First-principles data

Calculations on monoclinic BiRaO₂Br in C2/m with vdW-DF3-opt2 yield a magnetic moment of 0.00 μB/atom.

Calculations on monoclinic Pt₄Se₃Cl₂ in C2/c with r2SCAN+rVV10 yield a magnetic moment of 0.00 μB/atom.

Calculations on LiCa2P in P63/mmc with r²SCAN yield a magnetic moment of 0.00 μB/atom.

Calculations on rhombohedral Bi₂YLu in R3̄m with r2SCAN+rVV10 yield a magnetic moment of 0.00 μB/atom.

With r²SCAN, we obtain for cubic Au₂Li in Fd3̄m a magnetic moment of 0.00 μB/atom.

With GGA-PBE, we obtain for hexagonal Ga₂FeHf₃Sc₃ in P6̄2m a magnetic moment of 0.00 μB/atom.

With r2SCAN+U, we obtain for Mg4Mn5(AsO4)6 in Pc (remark: the magnetic order is undecided) a magnetic moment of 0.13 μB/atom.

Calculations on tetragonal TaCsN₂ in I4̄2d with HSEsol yield a magnetic moment of 0.00 μB/atom.